Computed values

Formula, Symmetry, System, Theory, Remark, Result
CrAg3S4, "I-42m, #121", "substitutional As on the S site (AsS), 1 of 16 replaced", r²SCAN, -, density of states within about 0.4 eV of the Fermi energy 0.407 states/eV per atom; spin polarization around the Fermi energy 46.61 %; total spin moment per cell 3.751 μB; maximum site-projected spin moment 1.765 μB
ScNi4As2, "P4_2/mnm, #136", "neutral As vacancy (VAs), cell size N_atoms = 28", r²SCAN, -, density of states within about 0.4 eV of the Fermi energy 0.766 states/eV per atom
wurtz-stannite Ag2CdSnS4, -, "substitutional Nb on the Sn site (NbSn), 1 of 4 replaced", r²SCAN, -, lattice constant a 8.067 Å; cell parameter along the b axis 7.165 Å; length of lattice vector c 6.765 Å; average of the 4 shortest interatomic distances from the doping site 2.346 Å; relative change in mean atomic volume -0.627 %
Y3PtAl3Ge2, "P-62m, #189", "(10-10)-oriented surface, t_film = 18.0 Å", HISS+SOC, doubtful: it includes the strain energy of another functional's geometry, E_surf 1.04 J/m²